{"formula": "zirconium(IV) silicate (ZrSiO4)", "sg": "#141", "case": "Y_Zr-N_O, charge 0, spin 1, about Cs symmetry, nucleus: Zr with 7 O at 2.06 to 2.30 Å and 1 N at 2.26 Å, 2.26 Å from the atom with the most spin", "xc": "r2SCAN on HSE06 geometries", "quadrupole coupling eQVzz/h of ⁹¹Zr [MHz]": -16.3, "net spin on the atom (in its Voronoi cell) [electrons]": -0.022}
{"formula": "first transition state in the aqueous oxidation of the Si-Ge bond of SiH(OH)2-GeH3 (a cluster model of SiGe) by H2O2 with F⁻", "case": "3 further explicit waters, etchant at 1 mol/L, its parts already together, multistep oxidation; at this point: Si-F forms", "xc": "B3LYP-D4/C-PCM", "Si-Ge distance (bond to the leaving group) [Å]": 2.384, "magnitude of the imaginary frequency [cm-1]": 84, "Si-F distance (forming bond) [Å]": 2.296, "angle between the forming bond and the bond to the leaving group [degrees]": 78}
{"formula": "Co atom dissolved interstitially in amorphous SnO2", "case": "q = +3, EF = Eg/2 above the VBM, average of the lowest-energy sites of all cells", "xc": "r2SCAN+rVV10 on r2SCAN geometries", "remark": "not checked against measurements; a learned potential made the glass", "solution energy (against bulk Co) [eV]": -2.87, "solution energy (against a free Co atom) [eV]": -7.76}
{"formula": "Nb4N3", "sg": "#139", "case": "vacancy-mediated migration of Sc, at a Nb lattice site with a paired Nb vacancy, rich limits bounded by the pure elements or by spontaneously forming vacancies, no competing compounds included", "xc": "PBEsol on r2SCAN geometries", "remark": "the same calculation in r2SCAN missed its lab check; diffusion in real samples may be far faster", "activation energy of diffusion with equilibrium vacancies (Nb-rich) [eV]": 5.90, "activation energy of diffusion with equilibrium vacancies (N-rich) [eV]": 3.87}
{"formula": "ordered Sc0.125Al0.875N", "sg": "#8", "case": "Ar_i center, ordered phase of the alloy, optimal growth conditions for incorporation, Ar chemical potential 0 eV relative to its elemental reference", "xc": "r2SCAN with HSE06 band edges", "remark": "a lower state may be missing; the guest may have taken a host atom's site; an unsure finite-size correction; not converged with the cell's size; not checked against measurements", "formation energy with Fermi level at valence band top (charge +3) [eV]": 4.08}
{"formula": "alpha-aluminum(III) oxide", "case": "V_O-Hf_Al, most favourable atomic arrangement for each defect charge", "xc": "hybrid DFT (HSE06)", "remark": "the spin is unsure; the supercell may bias an open shell's anisotropy; not checked against measurements", "slope of the formation energy with tensile biaxial strain in the (001) plane (charge -1, Fermi level at the valence band top) [meV/%]": -343, "slope of the formation energy with tensile strain under uniaxial stress along [100] (charge -1, Fermi level at the valence band top, minimum over orientations) [meV/%]": -161, "slope of the formation energy with tensile strain under uniaxial stress along [100] (charge -1, Fermi level at the valence band top, maximum over orientations) [meV/%]": -69}
{"formula": "bulk BP (F-43m) in which Ge substitutes for 6.25% of the P (N_Ge = 2.7×10²¹ cm⁻³)", "case": "neutral dopants arranged periodically, fixed undoped r2SCAN cell, without spin-orbit interaction", "xc": "HSE06 on r2SCAN geometries", "remark": "not checked against measurements; the Fermi level is uncertain", "Fermi level below the valence band edge [eV]": 0.503, "Fermi level below the conduction band edge [eV]": 2.201}
{"formula": "dititanium nitride (Ti2N)", "sg": "#136", "case": "vacancy-mediated migration of Rh, replacing titanium, with a titanium-site vacancy as its partner", "xc": "DFT (r2SCAN)", "magnetic moment of Rh (at the transition state) [μB]": 0, "relaxation volume (at the transition state) [Å³]": -3.5, "shortest Rh-N distance (at the transition state) [Å]": 2.06}
{"formula": "interstitial O near the Si(001)/Si4O5N2 interface", "case": "5.4 Å into the Si from interface 1, bonded to 2 Si at charge 0", "xc": "TASK", "remark": "one site in one model; shallow levels aren't counted", "stable charge across the gap of Si [e]": 0.00}
{"formula": "(110)-oriented In0.5Ga0.5As with a clean surface", "case": "etch step (*AsH)(*Br)2GaBr → the surface without it + GaBr3(g) (GaBr3 leaving; once the site has reacted with 3 HBr), periodic surface cell, 1.46 nm² in area", "xc": "rev-vdW-DF2//r2SCAN+rVV10", "remark": "not checked against measurements; the alloy is an ordered stand-in", "reaction energy (to the separated products) [eV]": 1.42}
{"formula": "hydroxylated (-111)-oriented monoclinic HfO2 surface with 2.3 × 10¹⁴ terminal and 2.3 × 10¹⁴ bridging OH per cm²", "case": "band of the skeletal bend at Mo bonded to four F and three O (mixed with the Mo-F stretch of F bonded to Hf and Mo; skeletal bend at Hf bonded to two F and six O; one mode per cell) at the reacting site after the step O-MoF5* + H2O → O-MoF4(OH)* + HF (earlier: MoF6 binds at O-H and loses F as HF), computational cell 1.3 nm² in area", "xc": "r2SCAN+rVV10", "remark": "other bonds also changed, which the equation doesn't show; the product may have lower forms; less sure, as it couples to atoms that were held", "share of the named motion in the band [%]": 31}
{"formula": "wurtzite InN", "sg": "P63mc", "case": "C on N's site, neutral, 1 unpaired electron, 1e20 defects/cm³", "xc": "HSE06 (partly with r2SCAN force constants) + T-matrix and Boltzmann transport", "remark": "the same calculation in r2SCAN missed its lab check; leaves out scattering by the defect's spin or reorientation; rough, as its electronic state depends on the k-points", "mean phonon-defect scattering rate from the force-constant change alone (0.5 THz) [ns⁻¹]": 0.32, "mean phonon-defect scattering rate from the force-constant change alone (1 THz) [ns⁻¹]": 6.9, "mean phonon-defect scattering rate from the force-constant change alone (1.5 THz) [ns⁻¹]": 54, "mean phonon-defect scattering rate from the force-constant change alone (2 THz) [ns⁻¹]": 99, "mean phonon-defect scattering rate from the force-constant change alone (3 THz) [ns⁻¹]": 42, "mean phonon-defect scattering rate from the force-constant change alone (4 THz) [ns⁻¹]": 27}
{"formula": "TaB2", "sg": "P6/mmm", "case": "W migration by the vacancy mechanism, on Ta's site, paired with a vacancy of Ta", "xc": "DFT (r2SCAN)", "Bader charge of W (in the lowest state) [e]": 1.05, "magnetic moment of W (in the lowest state) [μB]": 0, "relaxation volume (in the lowest state) [Å³]": -5.7, "shortest W-B distance (in the lowest state) [Å]": 2.40, "shortest W-Ta distance (in the lowest state) [Å]": 3.08}
{"formula": "glassy Hf2Si2O5N2", "case": "reaction Si-O + NH3 → Si-NH2 + H-O of one molecule with one Si-O bond, at one 1.65 Å bond picked as typical, with the attacked Si bonded to 2 O and 2 N, and the leaving O to 1 Si and 2 Hf at angles of 85° and 133° to the bond, with the molecule beside it, before it reacts", "xc": "r2SCAN+rVV10", "remark": "a learned potential made the glass; other bonds change too", "Bader charge of the attacked Si [e]": 3.13, "Bader charge of the leaving O [e]": -1.47, "Bader charge of the molecule's N [e]": -1.26, "Bader charge of the transferred H [e]": 0.46}
{"formula": "HCl-induced In–O bond scission in In(OH)2(H2O)-OSi(OH)3 (a cluster representing indium silicate) in water", "case": "via initial addition of the incoming ligand to the metal, 1 M etchant as a preformed complex, 3 added explicit waters", "xc": "r2SCAN-D4/SMD//B3LYP-D4", "remark": "this method missed its lab check; includes the metal's uptake of water; the metal may hold too few waters; forms with a further bridge, which can be much lower, were left out", "Gibbs energy of the reactant complex relative to the separated reactants (25 °C) [kJ/mol]": -79.7, "Gibbs energy of the first transition state relative to the separated reactants (In-Cl forms, 25 °C) [kJ/mol]": -59.2, "Gibbs energy of the first intermediate relative to the separated reactants (with the bond whole and a new group other than water on the metal, 25 °C) [kJ/mol]": -92.4, "Gibbs energy of the second transition state relative to the separated reactants (2 H transfers, 25 °C) [kJ/mol]": -78.9, "Gibbs energy of the second intermediate relative to the separated reactants (with the bond whole and a new group other than water on the metal, 25 °C) [kJ/mol]": -81.7, "Gibbs energy of the third transition state relative to the separated reactants (In-O breaks, 25 °C) [kJ/mol]": -66.5}
{"formula": "Zr(CH3)Br3 adsorbed on the ZrAl3(110) surface, D0₂₃ structure, Al-terminated", "xc": "rev-vdW-DF2", "remark": "this method missed its lab check", "formation energy (against Zr(s), HBr(g), CH4(g) and H2(g)) [eV]": -5.97}
{"formula": "the aqueous cleavage of the Si-Si bond of Si(OH)F-Si on an edge of a ten-atom cage cut from silicon and capped with H, as on a (100) face (a cluster model of silicon) by HF2⁻ with NH4⁺", "case": "3 further explicit waters, etchant at 1 mol/L, its parts already together, associative path", "xc": "PBE0-D3(BJ)/SMD//B3LYP-D4", "remark": "this method missed its lab check; the change with temperature is unreliable", "log10 of the Eyring rate per bond in s⁻¹ (80 °C, 1 mol/L of preassociated etchant)": 4.3}
{"formula": "amorphous SiO2 with a surface F coverage of 4.1 nm⁻²", "case": "etch step (*O)2SiF2 + COF2(g) → (*O)SiF3 + *OCOF (COF2 breaking the Si-O back bond; once the site has reacted with 1 HF), cleavage of the 1.60 Å bond of the Si initially coordinated by F at 1.56 and 1.57 Å and O at 1.60 and 1.60 Å, cell area 1.45 nm²", "xc": "r2SCAN+rVV10", "remark": "one patch of a glass that a learned potential made; one site of one small amorphous model; the surface is metastable, as it has a lower form", "change in the cell's outward dipole (at the transition state, from the surface before the step) [e Å]": 0.12, "change in the cell's outward dipole (with the products adsorbed, from the surface before the step) [e Å]": -0.05}
{"formula": "Mo(110), with half a layer of O in threefold hollows (2×1)", "case": "band of the symmetric Mo-N stretch of NH2 bonded to two Mo (one mode per cell) at the reacting site after the step NH3 → NH2* + H* (NH3 dissociates at a bond to H), 1.1 nm² cell", "xc": "rev-vdW-DF2", "remark": "such values missed their lab check in r2SCAN+rVV10; the product may have lower forms", "harmonic wavenumber [cm-1]": 509}
{"formula": "BN", "sg": "F-43m", "case": "N on B's site, net spin 1 μB at charge +1 and 0 μB at charge 0", "xc": "DD-r2SCAN", "remark": "such values missed their lab check", "emission width at 0 K (electron capture at charge +1) [eV]": 0.73, "emission width at 0 K (hole capture at charge 0) [eV]": 0.73}
{"formula": "4H-SiC:Zn (P63mc, 1.56% of Si sites, [Zn] = 7.6×10²⁰ cm⁻³)", "case": "charge-neutral periodic doping, hexagonal site bonded to 4 carbon atoms, cell fixed to the undoped r2SCAN lattice, dopant site symmetry 3m, no spin-orbit interaction", "xc": "DFT (r2SCAN)", "remark": "not checked against measurements; another form is close in energy, and other methods may prefer it; one dopant per cell can't show mixed charge states", "number of free carriers per dopant in the host's bands": 0.00}
{"formula": "beta-Ga2O3", "sg": "C2/m", "case": "C on O's site next to Sn on Ga's site, charge 0, spin 1/2, on the Ga site with 6 O at a mean 2.00 Å and the O site with 3 Ga at a mean 1.87 Å, about Cs symmetry, nucleus: O with 3 Ga at 1.86 to 1.95 Å, 2.99 Å from the atom with the most spin, mean of 2 alike", "xc": "r2SCAN on HSE06 geometries", "remark": "this charge is never the stable one; in a test radical the isotropic part was over 25% off the all-electron value", "isotropic ¹⁷O hyperfine coupling a [MHz]": -6.31, "axial ¹⁷O hyperfine coupling b (A∥ = a + 2b) [MHz]": -2.58}
{"formula": "reaction Ru(CH2CHCH2)2(cod)* → Ru(CH2CHCH2)2* + cod* on Ru(0001) precovered with 7.5 CO per nm²", "case": "1.59 nm² cell, cod: 1,5-cyclooctadiene", "xc": "r2SCAN+rVV10//rev-vdW-DF2", "remark": "the same calculation in rev-vdW-DF2 missed its lab check on clean surfaces' barriers; only an estimate, as no saddle converged; the clean surface's value is doubtful", "energy of the transition state less that on the clean surface, both relative to the gas [eV]": 0.69}
{"formula": "amorphous gallium zinc oxide with an atomic Ga:Zn ratio of 5:1", "case": "O atom (bonded to 3 Ga; 2.72 Å from the defect) at an O vacancy holding one H (charge +1; as H on metal; the missing O was bonded to 2 Ga and 1 Zn; nearest metals Ga at 1.6 Å, Zn at 2.3 Å, Ga at 2.8 Å, Ga at 2.8 Å and Ga at 3.2 Å)", "xc": "LAK on r2SCAN geometries", "remark": "such values missed their lab check; a learned potential made the glass", "quadrupole coupling C_Q of ¹⁷O [MHz]": 5.95}
{"formula": "one adsorbed Rh atom on an Ag(111) substrate", "xc": "r2SCAN+rVV10", "distance to the nearest Ag atom (at the easiest hop's saddle) [Å]": 2.59, "height above the clean surface's outermost atom (at the easiest hop's saddle) [Å]": 1.94, "Bader charge (at the easiest hop's saddle) [e]": -0.05, "magnitude of its Hirshfeld spin moment (at the easiest hop's saddle) [μB]": 1.31}
{"formula": "Ta-for-Al substitution at the coincidence-type interphase boundary between (110)-oriented NiAl and (0001)-oriented Ru", "case": "solute coverage 1 atom per 0.93 nm², 8:15 coincidence cell, 30° rotation, Ru strained -0.2% and -2.2%", "xc": "RPBE", "remark": "the same calculation in r2SCAN missed its lab check; an idealized interface, with no sites tried inside the Ru; the conductor would break within itself first", "Rice-Wang change in the work of separation per solute atom (negative if embrittling) (solute on the NiAl fracture surface) [eV]": 0.24}
{"formula": "gas-phase protolysis MoH2(EtCp)2 + HCl → MoH(EtCp)2Cl + H2", "xc": "ωB97M-V//ωB97X-D3(BJ)", "remark": "this method missed its lab check on activation energies", "activation enthalpy at 298 K (from separated reactants, singlet path) [kJ/mol]": 103.5}
{"formula": "Ir atom dissolved interstitially in amorphous MgAl2O4", "case": "q = -1, EF = Eg/2 above the VBM, average of the lowest-energy sites of all cells", "xc": "PBEsol on r2SCAN geometries", "remark": "not checked against measurements; a learned potential made the glass", "solution energy (against bulk Ir) [eV]": 4.91, "solution energy (against a free Ir atom) [eV]": -3.47}
{"formula": "180° polarization domain wall on the (100) plane of orthorhombic ZrO2 (space group No. 29, Pca2_1)", "case": "tetragonal distortion pattern preserved, polar layers offset by half a unit cell, strain perpendicular to the polar axis of 0% along a and -3% along b", "xc": "LDA on r2SCAN+rVV10 geometries", "remark": "not checked against measurements; the saddle didn't converge", "barrier for the whole wall to move one step (with oxygen staying in its cation tetrahedron) [mJ/m²]": 0.4}
{"formula": "glassy Y2O3", "case": "one H2 molecule, most stable site in a single supercell, center 1.55 Å from the nearest unperturbed host atom, shortest guest–host distance d(H–O) = 2.40 Å", "xc": "PBE0-D3(BJ) on r2SCAN+rVV10 geometries", "remark": "not checked against measurements; a learned potential made the glass; bonds of the glass change; for the intact gas, which may also react with the glass", "solution energy (from the free gas, negative if bound) [eV]": 0.30}
{"formula": "a Ge dangling bond (backed by three O) near the interface of GeO2 on Ge(001)", "case": "3.7 Å into the amorphous GeO2 from interface 2, total charge 0, reaction: Ge-Cl + H2O → Ge-OH + HCl", "xc": "DFT (r2SCAN)", "remark": "one path at one site in one model; an end point may not be fully relaxed; not checked against measurements", "energy of the initial state relative to the neutral passivated site alone and H2O in the gas [eV]": -0.08, "energy of the transition state relative to the neutral passivated site alone and H2O in the gas [eV]": 0.57, "energy of the final state relative to the neutral passivated site alone and H2O in the gas [eV]": -0.38}
{"formula": "θ-CuAl2(001) (Al-terminated)/WC-type TaN(0001) (Ta-terminated) CSL interface with Ru in place of Cu", "case": "areal solute density 1/1.08 nm⁻², commensurate 3:15 surface cells, θ = 15°, ε(TaN) = 0.1%, -3.7%", "xc": "RPBE", "remark": "not checked against measurements; an idealized interface, with no sites tried inside the TaN", "segregation energy from a substitutional site in bulk CuAl2 (negative if bound) (most stable site) [eV]": -0.56}